Simulation summary

formula; symmetry; case; functional; result
Cl5IRu2; Amm2; neutral xenon interstitial (Xe_{i}), 32-site supercell, all Δμ = 0 relative to the elemental phases; rVV10; E_f 2.75 eV
MgRhRuZr; F-43m; (110) facet, film 6.7 angstroms in thickness; r2SCAN; D(E) averaged from about 0.2 eV below to about 0.2 eV above EF 0.680 states/eV per atom